1. silver indium sulfide AgInS$_{2}$ (Pna2$_{1}$), valence-band holes: r²SCAN + SOC (remark: The undoped crystal's own electrons and holes change the coefficient by 10 μV/K or more up to 10¹⁸ per cm³ at 900 K, and the second set's often at heavier doping and lower temperature too. Those values hang on the gap, and on giving electrons and holes the same relaxation time. r2SCAN usually makes a gap too narrow. HSE06 gives these bands a gap of 1.61 eV) highest power factor normalised by the relaxation time at 300 K with a Seebeck coefficient of magnitude no less than 100 microvolts per K 9.7 ×10¹⁰ W/(m K² s)
2. Zr$_{2}$CS MAX phase: DFT-r2SCAN (remark: without LO-TO splitting) maximum zone-center phonon frequency (no LO-TO splitting) 567 cm-1